Computed values

crystal; space group; method; result; experiment
orthorhombic NbVN₂; Pmm2; SCAN; formation energy -1.22 eV/atom; -
double perovskite strontium aluminum tantalate; Fm3̄m; DFT-PBEsol; "lattice constant a 7.758 Å; density 6.817 g/cm³; mean distance to the nearest neighbour 2.080 Å"; a = 7.791 Å (double perovskite)